Calculated properties

| crystal | symmetry | case | theory | remark | formation energy [eV] |
|---|---|---|---|---|---|
| Al12P9Sb2As | Cm | neutral P vacancy (site 4 of 6), 24-atom cell, from the pure elements | WC | doubtful: it includes the strain energy of another functional's geometry | 4.0 |